First-principles data

MgZn3Se4 in P-43m, Nb on Zn's site, an ordered alloy, with the pure elements as reservoirs
functional: r²SCAN with HSE06 band edges
remark: not checked against measurements
formation energy for EF in the middle of the band gap: 1.43 eV
ground-state defect charge for EF − EV = Eg/2: 1 e

the reaction AlH3Cl* → AlH3* + Cl* on Al/Cu-terminated η2-CuAl(001) (axes b < c < a)
functional: harmonic transition-state theory on rev-vdW-DF2
remark: this method missed its lab check on barriers; an earlier saddle may be higher
log10 of the forward rate constant in s⁻¹ at 200 °C: 9.6
log10 of the forward rate constant in s⁻¹ at 300 °C: 10.2
log10 of the forward rate constant in s⁻¹ at 400 °C: 10.6
300 °C reverse rate constant per site at unit coverages, log10(k/s⁻¹): 10.7

Si(110) with a full monolayer of atomic H in atop positions, ordered monolayer of the alkyne C12H5F17 (Si-H* + R-C≡CH → Si-CH=CHR*, R = 1H,1H,2H,2H-perfluorodecyl), 2.39 molecules per nm², 1 per cell
functional: BEEF-vdW on rev-vdW-DF2 geometries
remark: this kind of calculation missed its lab check; such changes were mostly too negative
work function shift relative to the uncoated surface, from the vacuum potential step in the absence of band bending: 0.55 eV

sphalerite (ZnS), V_S-V_S complex, charge +2, atom: Zn with 3 S at 2.23 to 2.26 Å, 2.9 Å from the defect
functional: r²SCAN ΔSCF
remark: such values missed their lab check, which had only other elements
Zn 2p core-level shift relative to the perfect crystal: 1.40 eV
initial-state contribution to the Zn 2p core-level shift relative to the perfect crystal: 1.39 eV
final-state contribution to the Zn 2p core-level shift relative to the perfect crystal: 0.01 eV

single W adatom on the Cu_0.75Ir_0.25 top layer of Cu(111)
functional: DFT (PBEsol)
remark: not checked against measurements; the adatom is metastable, as it's lower once it enters or rearranges the surface; it may sink or react before it hops; the added element's arrangement is assumed
hopping diffusion barrier E_hop along the lowest-barrier direction: 0.391 eV
Ea for exchange with a surface atom: 0.808 eV

bixbyite In2O3 in Ia-3, point defect Ag_In, on the In site with 6 O neighbours at a mean 2.18 Å, net spin 0 μB at charge +2 and 1 μB at charge +1
functional: r2SCAN meta-GGA
remark: the host itself traps this carrier about as well; this method missed its lab check
E(2+/+) - E_VBM: 0.07 eV
E_CBM - E(2+/+): 1.60 eV

AlSb in F-43m, antimony recoil atom, bonded to 4 Al, 144-atom cell at 0 K, kicked along [0.17 -1 0.01], 48° from pointing at a bonded neighbour, on a line that passes 1.8 Å from the Al atom 4.8 Å ahead, one trajectory after a recoil of 14.3 eV
functional: r²SCAN molecular dynamics
recoil atom displacement after 75.89 fs: 2.80 Å
recoil atom displacement after 117.34 fs: 3.69 Å
recoil atom displacement after 170.91 fs: 4.11 Å
recoil atom displacement after 258.56 fs: 4.39 Å
recoil atom displacement after 385.18 fs: 4.37 Å
recoil atom displacement after 574.35 fs: 3.94 Å

amorphous 2:3:1 indium-gallium-zinc oxide, O atom (bonded to 1 Ga and 2 Zn; 2.84 Å from the defect) at an O vacancy holding two H (charge 0; as two H on metals; the missing O was bonded to 1 In and 2 Ga; nearest metals In at 1.9 Å, Ga at 2.0 Å, Ga at 2.5 Å, Ga at 3.2 Å and Ga at 3.6 Å)
functional: LAK on r²SCAN geometries
remark: such values missed their lab check; a learned potential made the glass; includes a lasting rearrangement of the glass
¹⁷O C_Q: 3.41 MHz